First-principles data

Zn2CoZr6 in P-62m; r2SCAN meta-GGA; mean Zr Bader volume 18.6 Å3; mean Co Bader volume 20.1 Å3; mean Zn Bader volume 22.4 Å3
AgPdLa in P-62m; r2SCAN meta-GGA; reflectivity for light of wavelength 450 nm 38 %; reflectivity for light of wavelength 550 nm 44 %; reflectivity for light of wavelength 633 nm 53 %; reflectivity for light of wavelength 650 nm 54 %